With PBE+U, we obtain for FeZnTi<sub>2</sub>O<sub>6</sub> [P1] a cell volume per atom of 10.8 Å3/atom.

With LDA, we obtain for SnTiS3Se [P3m1] (at 6 GPa) a cell volume per atom of 18.1 Å3/atom.

With PBEsol, we obtain for In4GaAsSb4 [R-3m] (at 1 GPa) a cell volume per atom of 25.2 Å3/atom.

Calculations on AuBiNb<sub>2</sub>O<sub>6</sub> [Pmm2] (-1.5% biaxial strain in the (100) plane) with PBEsol yield a cell volume per atom of 12.7 Å3/atom.